Simulation summary

At the harmonic transition-state theory on RPBE//rev-vdW-DF2 level, the elementary step CH3C(CH2)C(CH2)(CH3)O* + O* → CH3C(CH)C(CH2)(CH3)O* + OH* on Ru(0001) shows a common logarithm of the rate constant of the forward reaction in s⁻¹ per site, at 200 °C and unit coverages of -2.1, a common logarithm of the rate constant of the forward reaction in s⁻¹ per site, at 300 °C and unit coverages of 0.6, a common logarithm of the rate constant of the forward reaction in s⁻¹ per site, at 400 °C and unit coverages of 2.5 and a log₁₀(k_−1/s⁻¹), reverse step, per site with θ = 1 for each reacting adsorbate, T = 300 °C of 4.4. According to harmonic transition-state theory on r2SCAN+rVV10//rev-vdW-DF2, the reaction SiCH3* → CH3* + Si* on Mo(110) precovered with 12.5 C per nm² (1.12 nm² cell) (remark: the same calculation in rev-vdW-DF2 missed its lab check on clean surfaces' barriers; the surface itself rearranges; the layer rearranges into a lower form than its reference; the layer has a lower arrangement that the search missed; the barrier may be too high, as the path starts above the reactants' lowest state; counts from the reactant's rearranged layer; the top may be too high, as its layer is in a higher form than the reactant's; may include a further rebuilding of the surface; the barrier may be too low, as DFT didn't follow the whole path) has a log10 of the rate constant of the forward reaction in s⁻¹ at 200 °C of -6.8, a log10 of the rate constant of the forward reaction in s⁻¹ at 300 °C of -3.5 and a log10 of the rate constant of the forward reaction in s⁻¹ at 400 °C of -1.1. At the harmonic transition-state theory on rev-vdW-DF2 level, the elementary step Rh(CH2CHCH2)(CO)2* + * → Rh(CO)2* + CH2CHCH2* on Rh(111) (remark: this method missed its lab check on barriers; DFT didn't follow the whole path) shows a log10 of the rate constant of the forward reaction in s⁻¹ at 200 °C of 7.6, a log10 of the rate constant of the forward reaction in s⁻¹ at 300 °C of 8.4, a log10 of the rate constant of the forward reaction in s⁻¹ at 400 °C of 9.0, a log₁₀(k_−1/s⁻¹), reverse step, per site with θ = 1 for each reacting adsorbate, T = 300 °C of 6.9 and a log10 of the reaction probability per gas-surface collision at 300 °C of 0.0. At the harmonic transition-state theory on RPBE//rev-vdW-DF2 level, the decomposition of surface-bound CCH2CHC to surface-bound CCHCHC and hydrogen adatom on Ir(111) shows a log10 of the rate constant of the forward reaction in s⁻¹ at 200 °C of 4.5, a log10 of the rate constant of the forward reaction in s⁻¹ at 300 °C of 6.0, a log10 of the rate constant of the forward reaction in s⁻¹ at 400 °C of 7.0 and a log₁₀(k_−1/s⁻¹), reverse step, per site with θ = 1 for each reacting adsorbate, T = 300 °C of 4.6.